According to r²SCAN+D3(BJ)-ATM, a neutral boron interstitial (B_i) in RuTiO3 in #148 (40-atom cell) has a cell spin magnetic moment of 1 Bohr magnetons and a highest spin magnetic moment among all atomic sites of 0.498 Bohr magnetons. At the DFT-r2SCAN level, a substitutional gallium impurity at the tin site (Ga_Sn) in a sheet of SnZrSe4 (25% Ga) shows a work function Φ of 6.34 eV. At the DFT-HSE06 level, a neutral Sc vacancy in ScGa2AlN4 in Cmmm (32-atom cell, from the pure elements) (remark: doubtful: it includes the strain energy of another functional's geometry) shows a defect formation enthalpy ΔHf of 10.35 eV. At the PET-OMat-S (machine-learned potential) level, Sn2CuAuAg7 in #8 shows a Debye characteristic temperature from elastic data of 158.2 K. At the SevenNet-l3i5 (machine-learned potential) level, a neutral vacant lanthanum site (Va_La) in Ni4La2GeSi3 in #115 (30-atom cell, from the pure elements) shows a defect formation enthalpy ΔHf of 3.81 eV. At the DFT-HSE06 level, the (11-20) surface of Co2Ni7 in P-31m (8.5 Å film) (remark: doubtful: it includes the strain energy of another functional's geometry) shows a surface energy σ of 1.82 J/m2. According to PBEsol+DMFT, a substitutional antimony impurity at the sulfur site (Sb_S) in 1T-VS2 (1 in 18) has a max. long-lived d moment (PM state) of 0.728 Bohr magnetons and a largest instantaneous d-shell moment m_inst of 1.932 Bohr magnetons. At the TM level, a neutral vacant arsenic site (Va_As) (site 5 of 7) in AlGa5InAs7 in #160 (42-atom cell, from the pure elements) (remark: doubtful: it includes the strain energy of another functional's geometry) shows a defect formation enthalpy ΔHf of 1.69 eV. According to DFT-HSE06, a SnAuCu(100) slab in #139 (6.1 Å film) (remark: doubtful) has a density of states N(E) averaged over approximately EF ± 0.2 eV of 0.309 states/eV per atom. According to DFT-r2SCAN, a neutral oxygen interstitial (O_i) in CuAuSi in #216 (24-atom cell) has a density of states N(E) averaged over approximately EF ± 0.4 eV of 0.320 states/eV per atom. At the DFT-HSE06 level, a neutral vacant zinc site (Va_Zn) (next to 2 Se and 2 Te) in Zn4SSe2Te in #38 (32-atom cell, from the pure elements) (remark: doubtful: it includes the strain energy of another functional's geometry) shows a defect formation enthalpy ΔHf of 2.96 eV. According to DFT-HSE06, a (001) film of Pd2Al (about 15 Å thick, with Ag for the outermost Pd) (remark: doubtful) has a density of states N(E) averaged over approximately EF ± 0.2 eV of 0.270 states/eV per atom. According to PBEsol+D3, Zn substituting for Ga (site 2 of 2) in CaGa4O7 in C2/c (1 in 8) has a cell spin magnetic moment of 1 Bohr magnetons and a highest spin magnetic moment among all atomic sites of 0.260 Bohr magnetons. At the DFT-PBEsol level, Al4B3As7 in #44 shows a calculated largest eigenvalue gap in the neighborhood of the Fermi level of 0.578 eV and a calculated highest occupied to lowest unoccupied eigenvalue gap of 0.578 eV. According to DFT-PBEsol, SnNaF2Br in #11 has a smallest interatomic separation of 2.116 angstrom. At the DFT (LDA) level, Ti4MoWP4 in P4/m shows a density of states N(E) averaged over approximately EF ± 0.4 eV of 0.587 states/eV per atom and an E_mix (ref. Ti2WP2 and Ti2MoP2, both P4/mbm) of -0.868 meV/atom. At the N12 level, a ZnHg2Te3(010) slab in #9 (20.3 Å film) shows an EA of 4.26 eV. According to DFT-HSE06, a neutral sulfur-on-bromine antisite defect (S_Br) in a sheet of ZrSHBr (48-atom cell) (remark: doubtful: the k-mesh, or the interpolation on it, may be too coarse) has a calculated largest eigenvalue gap in the neighborhood of the Fermi level of 2.758 eV. According to DFT-r2SCAN, a substitutional gallium impurity at the tin site (Ga_Sn) in Cr3Si-type SnMo3 (1 in 8) has an a of 5.075 angstrom, an average distance from the dopant site to its 12 nearest neighbors of 2.781 angstrom and a ΔV_atom/V_atom of -1.088 %. At the DFT-PBEsol level, CrCsTe2 in #12 shows a volume per atom of 31.1 Å³ per atom. At the DFT-PBEsol level, the (010) surface of Fe3CoNi6 in P21/m (4.0 Å film) shows a density of states N(E) averaged over approximately EF ± 0.2 eV of 1.070 states/eV per atom, a spin polarization around the Fermi energy of -67.38 % and a highest spin magnetic moment among all atomic sites of 2.847 Bohr magnetons. According to DFT-HSE06, a Zn3Pd(100) slab in #139 (7.5 Å film) (remark: doubtful: it includes the strain energy of another functional's geometry) has a surface energy σ of 1.21 J/m2. According to PBEsol+SOC, a CrLiGe2O6(010) slab in #15 (8.5 Å film) has a highest spin magnetic moment among all atomic sites of 2.754 Bohr magnetons and a maximum absolute local orbital moment of 0.047 Bohr magnetons. At the DFT-PBEsol level, a substitutional iron impurity at the ruthenium site (Fe_Ru) (next to 7 Ru and 6 Si) in Ru5Si3 in #55 (1 in 20) shows a ΔE_sub of 0.25 eV.